Computed values

When the CH2CHO* + O* → CHCHO* + OH* step on the (321) surface of Mo is calculated with RPBE//rev-vdW-DF2, the ETS − EIS, with the reactants adsorbed separately as the initial state is 1.43 eV.

We ran optB88-vdW//rev-vdW-DF2 on the reaction Ru(EtCp)(dmpd)* + H* → Ru(dmpd)* + EtCpH* on Ru(0001) precovered with 10.1 H per nm² (1.59 nm² cell, EtCpH: 1-ethylcyclopentadiene, dmpd: 2,4-dimethylpentadienyl) (remark: the same calculation in rev-vdW-DF2 missed its lab check on clean surfaces' barriers; the search may have missed a lower arrangement of the layer; only an estimate, as no saddle converged) and found that its ETS − EIS, with the reactants adsorbed separately as the initial state is 1.79 eV.